Q: What does hybrid DFT (HSE06) give for C on O's site near the interface of amorphous SiO2 on amorphous InGaZnO4 (model 2) (6.6 Å into the amorphous InGaZnO4 from interface 1) (remark: one site in one model; one charge is only metastable; the glass itself may hold the carrier; includes a wider rearrangement of the stack; an unsure charge correction; this method missed its lab check)?
A: The +4/-2 CTL referenced to the VBM of amorphous InGaZnO₄ is 2.65 eV.